{"formula": "the reaction OCH(O)NCHO* → NCHO* + HCOO* on Cu(111)", "xc": "RPBE//rev-vdW-DF2", "activation barrier from the adsorbed reactant [eV]": 0.40}
{"formula": "bare Pt(111)", "case": "inhibitor layer of trimethoxy(propyl)silane (bound by Si(nPr)(OMe)3 → SiC6H15O3* + ½ H2), 1.67 nm² cell, 0.6 molecules per nm²", "xc": "r²SCAN+rVV10", "fraction of the surface covered by the molecules' van der Waals spheres": 0.31, "diameter of the widest opening [Å]": 7.9, "mean height of the molecules' top atoms above the surface [Å]": 6.3}